Computed values

a tunnelling model on r2SCAN (VASP, relaxed) gives the C-on-Si defect in atomic layer 3 (site 1, next to 4 Si atoms) of the Si/amorphous Zr$_{0.50}$Si$_{0.50}$ junction, sample 3 a log10(contact resistivity in ohm-cm²) of -9.28. r2SCAN (VASP, relaxed, arrangements: 3) gives B migrating along the Si⁰–Si³⁺–O path at the Si(110)/SiO$_2$ interface under -1.2% strain (charge state +1, model A, entry 34: Si–Si = 2.42 Å, Si–O–Si = 143°) a site energy difference (final site minus initial site) of 0.537 eV and an E$_m$ of 1.66 eV. PET-MAD (a learned potential) gives a Σ11(113) GB in Cu with interstitial C (site 2) and substitutional O (open site) a GB segregation energy E$_{seg}$ per defect of -1.02 eV, a grain-boundary energy γ$_{GB}$ of -2.75 J m⁻² and a volume expansion per unit boundary area of 3.50 Å. r2SCAN (VASP, relaxed) gives P_Ge at the a-Ti$_{0.50}$(Si,Ge)0.50/Si$_{0.5}$Ge$_{0.5}$ contact (plane 4, site 3, 1 Ge + 3 Si neighbours, sample 6) a dopant segregation energy referenced to the bulk of -0.559 eV, an n-SBH change of -0.567 eV and a volume increase due to the dopant of -3.02 Å³. PET-MAD (a learned potential) gives a (10$\bar{1}$4) GB in Ru (configuration 2) with interstitial C at site 2 a GB segregation energy E$_{seg}$ per defect of -1.62 eV, a grain-boundary energy γ$_{GB}$ of 0.662 J m⁻² and a volume expansion per unit boundary area of 0.330 Å. a tunnelling model on HSE06+SOC gives the P_Si defect coordinated to 1 Ti and 4 Si at site 1 in plane 2 of Si/a-Ti$_{0.50}$Si$_{0.50}$ junction sample 11 a log10(contact resistivity in ohm-cm²) of -9.19. kinetic Monte Carlo on r2SCAN (VASP) gives chemisorbed oxygen on W(110) dosed at 200 K with 30 L of O$_2$ an O coverage of 0.59 ML. r2SCAN (our DFT code, relaxing) gives a Σ27(115) grain boundary in Cu, second form, with C in hole 1 and S for its roomy atom and its tight atom taken out a GB segregation energy E$_{seg}$ per defect of -0.507 eV, a grain-boundary energy γ$_{GB}$ of 0.465 J m⁻², a volume expansion per unit boundary area of 1.62 Å and a specific grain boundary resistance of 0.9291 fΩ m². PET-MAD (a learned potential) predicts that O$_2$ on strained Re(0001) (ε = -4.5%) with 3/4 ML O* has an E$_a$ for O$_2$ dissociation of 0.00 eV and an energy of dissociative adsorption of O$_2$ of -7.03 eV. PET-MAD (a learned potential) gives the a-SiO$_2$ model G O hop at site 62 (path O-Si⁴⁺-O, Si-O-Si 130°/134°, applied strain +3.0%) a site energy difference (final site minus initial site) of -0.678 eV and an E$_m$ of 1.15 eV. PET-MAD (a learned potential) gives the O-decorated Ru (20$\bar{2}$1) grain boundary (interstitial sites 1 and 3 + loose substitutional site) a GB segregation energy E$_{seg}$ per defect of -1.34 eV, a grain-boundary energy γ$_{GB}$ of -1.85 J m⁻² and a volume expansion per unit boundary area of 1.31 Å. HSE06+SOC predicts that substitutional S on Ge site 3 (1 Ti, 3 Ge and 1 Si neighbors) in plane 2 of the amorphous Ti$_{0.50}$(Si,Ge)0.50/Si$_{0.5}$Ge$_{0.5}$ contact (wide sample 5) has a dopant segregation energy referenced to the bulk of -1.46 eV and an n-SBH change of -0.227 eV.